Simulation summary

compound; symmetry; case; functional; remark; vacuum work function [eV]
Ti₂Mo₂N₃; #139; (1 0 0) face, d_slab = 6.3 Å; HSE06; -; 3.17
CeRh2B2C; I4/mmm; (100) surface, 7.6 Å film; r²SCAN; -; 4.08
Fe₃Ga; -; (10-10) film, ≈13-Å-thick layer; BEEF-vdW; -; 4.78
TaCu; P4/nmm; (001) surface, 15.1 Å film; HSE03; -; 5.19
Nb2WS4Se2; -; sheet; HSE06; doubtful; 6.24
Mg₆Ir₂Rh; -; (0001) film, approximately 8 Å thick, indexed in the ordered unit cell, with Ag on the outermost Mg sites; BLYP; -; 3.93
NbCr; #221; (1 1 0) face, d_slab = 8.7 Å; rVV10; -; 4.71
AmCl3; P63/m; (0001) surface, 4.1 Å film; PBEsol; doubtful; 6.25
VAl₁₂; #204; (0 0 1) face, d_slab = 3.8 Å; r2SCAN+rVV10; -; 4.13
Pd5Zn; P-62m; (10-10) surface, 4.1 Å film; PBEsol; -; 4.70
TaPt; P4/mmm; (101) surface, 4.6 Å film; HSE12s; -; 4.73
Sc₄Pd₂NiZn; #166; (11-20) face, d_slab = 4.6 Å; PBEsol; -; 3.39
CuIn₃; #11; (0 1 0) face, d_slab = 7.9 Å; HSE06; -; 3.89
In₃Se₄; -; sheet; HISS; doubtful; 5.19
TaNbVW; -; (110) film, thickness ≈ 11 Å, Ti substituted for the outermost Nb; r²SCAN; -; 4.73
Y₄RuCu₃; #123; (1 1 0) face, d_slab = 7.2 Å; BEEF-vdW; -; 3.54
Ti₃MnPd₄; #123; (1 1 0) face, d_slab = 8.7 Å; r²SCAN; -; 4.38
Ru6Al5P; Immm; (001) surface, 12.5 Å film; HSE12s; -; 4.74
Ti5Si; R32; (10-10) surface, 8.6 Å film; PBEsol; -; 3.45
Gd₂B₃C₂; #65; (0 1 0) face, d_slab = 6.8 Å; r2SCAN+SOC; -; 5.61
Ti₃InS₆; #148; (11-20) face, d_slab = 11.6 Å; TM; -; 5.05
Mg₃Zn₂In; #123; (1 1 0) face, d_slab = 6.9 Å; PBEsol; doubtful: the cells may differ in a second way, such as a distortion that only some of them made, so their differences needn't come from the stated change; 4.00
LuAg4; I4/m; (100) surface, 9.9 Å film; BEEF-vdW; -; 4.26
TaAlSi; #153; (0001) face, d_slab = 6.7 Å; MS-B86bl; -; 3.86
PdTaF₆; #12; sheet, 1L nanosheet; vdW-DF3-opt2; -; 6.40
Ti₃Te₂; #139; sheet, layer count 2; mBEEF; -; 4.34
Rh₆NiAl₅; #65; (0 1 0) face, d_slab = 18.8 Å; LDA; -; 4.96
Ba₂Fe₂OSe₂F₂; #139; (1 0 0) face, d_slab = 6.2 Å; HISS; doubtful: this k-mesh is coarse for a metal; 2.93
BaLa₂Se₃; #164; (10-10) face, d_slab = 3.8 Å; AM05; -; 1.95
Zr₄NiGa; #124; (1 0 1) face, d_slab = 4.1 Å; PBEsol; -; 3.72
Ti2TaZn6; P6/mmm; (10-10) surface, 12.6 Å film; HSEsol; -; 4.61
Ti₄TaRu₃Cu₂; #160; (11-20) face, d_slab = 6.5 Å; PBEsol; -; 4.41